Simulation summary

MnIr2Al4 [R-3m], (0001) surface, 20.1 Å film by optB88-vdW (remark: doubtful: it includes the strain energy of another functional's geometry) → E_surf 1.8 J/m²
monoclinic W2NbS4Te2 [Cm, #8], sheet, 2-layer stack by HSE06 hybrid DFT → calculated band gap Eg 0.0 eV
tetragonal CuPt3Sc2Si4 [P-4m2, #115], neutral v_Pt defect (12-fold site), 40-atom supercell, referenced to the pure elements by DFT (PBEsol) → defect formation energy 2.7 eV
monoclinic AuPdV2Ti4 [Pm, #6] by PET-OMAD-S (machine-learned potential) → mixing enthalpy with respect to Ama2 Ti2VAu and Ama2 Ti2VPd 1.302 meV/atom
tetragonal CuLa3 [P4/mmm, #123] by DFT (PBEsol) → a-axis lattice constant 3.630 Å, length of lattice vector c 8.504 Å
tetragonal SnNbY(1 0 0) [P4/nmm, #129], thickness t = 8.3 Å by HISS (remark: doubtful) → DOS within ~0.2 eV of EF 0.389 states/eV per atom
monoclinic ScY4Se7 [Cm, #8], neutral v_Y defect (site 1 of 4), 36-atom supercell, referenced to the pure elements by r2SCAN meta-GGA → defect formation energy 3.5 eV
rhombohedral HfBi2CaO6 [R3, #146], Ge_Bi defect (site 2 of 2), 1 out of 6 by HSE06 hybrid DFT → ΔE_sub 1.0 eV
orthorhombic Ir2YSi2 [Cmme, #67] by r2SCAN meta-GGA → a-axis lattice constant 5.816 Å, cell length b 5.820 Å, length of lattice vector c 9.818 Å
orthorhombic AlZnLa(0 0 1) [Pnma, #62], thickness t = 11.2 Å by r2SCAN meta-GGA → vacuum work function 2.8 eV
rhombohedral Ga2Zn2Pt2Mg [R-3m, #166], Ni_Pt defect, 1 out of 8 by SevenNet-l3i5 (machine-learned potential) → ΔE_sub 1.0 eV
BaCaSb [P4/nmm], (001) surface, 17.6 Å film by r2SCAN meta-GGA → DOS within ~0.2 eV of EF 1.641 states/eV per atom
tetragonal AlTlPo2(1 0 0) [I4/mcm, #140], thickness t = 8.6 Å by HSE06 hybrid DFT → calculated band gap Eg 1.1 eV
rhombohedral NiPtRu2 [R3m, #160] by SevenNet-0 (machine-learned potential) → softest optical mode frequency at q = 0 (negative if unstable) 45.21 1/cm
orthorhombic Ru2Ba2AsPF2 [Imma, #74] by PET-MAD-S 1.6 (machine-learned potential) → Voigt–Reuss–Hill shear modulus 39.20 GPa, polycrystalline Young's modulus (Hill) 99.15 GPa, highest Γ-point phonon frequency of the simulation cell 371.3 1/cm, mixing enthalpy with respect to P4/nmm BaRuPF and P4/nmm BaRuAsF -3.766 meV/atom, Poisson's ratio (Hill) 0.265, polycrystalline longitudinal sound velocity 4.374 km s⁻¹
trigonal ZnRhTi [P-3m1, #164], Nb_Ti defect, 1 out of 12 by r2SCAN meta-GGA → DOS within ~0.4 eV of EF 0.546 states/eV per atom
V4InAlC2 [P-6m2], Si substituting for In, 1 in 4 by r2SCAN meta-GGA → DOS within ~0.4 eV of EF 0.591 states/eV per atom
monoclinic Cd2Ba2As3 [C2/m, #12], neutral v_As defect (8-fold site), 42-atom simulation cell by r2SCAN meta-GGA → mean radial shift ⟨Δr⟩ of the defect's first neighbours (negative if inward) -0.096 Å, max. displacement of host atoms 0.165 Å
Ti2RhCuAl8 [P4/mmm], Si substituting for Al (next to 5 Al, 2 Rh and 2 Ti), 1 in 16 by r2SCAN+SOC → DOS within ~0.4 eV of EF 0.445 states/eV per atom
tetragonal AlZnCu2Te4 [I-42m, #121], Cl_Te defect, 1 out of 16 by DFT (PBEsol) → ΔE_sub -0.7 eV
trigonal Pd2LaBaSb2 [P-3m1, #164], neutral v_Pd defect, 24-atom supercell, referenced to the pure elements by PET-OMat-S (machine-learned potential) → defect formation energy 1.2 eV
monoclinic Nb4Ti [C2/m, #12] by r2SCAN meta-GGA → DOS within ~0.2 eV of EF 1.376 states/eV per atom
monoclinic ZnBa2NAs [P21/m, #11] by HSE06 hybrid DFT → calculated band gap Eg 1.3 eV
tetragonal PtZr2Mg(1 1 0) [P4mm, #99], thickness t = 7.0 Å by r2SCAN+SOC (remark: doubtful: it includes the strain energy of another functional's geometry) → E_surf 1.6 J/m²
BaPtAs2O8 [C2/m], neutral O vacancy (site 3 of 3), 36-atom cell, from the pure elements by DFT (PBEsol) → defect formation energy 2.2 eV
tetragonal Mn2ErGe2(1 0 0) [I4/mmm, #139], thickness t = 7.8 Å by DFT (PBEsol) → DOS within ~0.2 eV of EF 1.803 states/eV per atom, spin polarization near the Fermi level -70.31 %, maximum spin magnetic moment on a single atom 2.672 Bohr magnetons
triclinic AlZn3Sr3 [P-1, #2], neutral v_Sr defect (15-fold site), 28-atom supercell, referenced to the pure elements by OFR2 (remark: doubtful: it includes the strain energy of another functional's geometry) → defect formation energy 2.2 eV
rhombohedral Al3In4P7 [R3m, #160] by r2SCAN0 → calculated maximum gap around the Fermi energy 2.613 eV, calculated ε(lowest unoccupied) − ε(highest occupied) 2.613 eV
rhombohedral Sn2HfS3Se3 [R3, #146], sheet, 1 monolayer by DFT-LDA (remark: doubtful) → ionization potential (IP) 6.3 eV
orthorhombic Au3PtY4 [Pmm2, #25] by GAM → DOS within ~0.4 eV of EF 0.769 states/eV per atom
orthorhombic AlInN2(0 1 0) [Pna21, #33], thickness t = 6.6 Å by HSE06 hybrid DFT → calculated band gap Eg 2.4 eV [measured: Al0.5In0.5N (alloy, wurtzite, P63mc): optical gap = 2.56 eV (film, sputtered on sapphire, degenerate n-type 10^20-10^21 cm-3, Burstein-Moss shifted)]
trigonal Al9Pd13 [P-3m1, #164], Au_Pd defect (site 1 of 4), 1 out of 26 by r2SCAN meta-GGA → a-axis lattice constant 8.364 Å, length of lattice vector c 5.413 Å, average distance from the dopant site to its 14 nearest neighbors 2.899 Å, volumetric strain based on volume per atom 0.280 %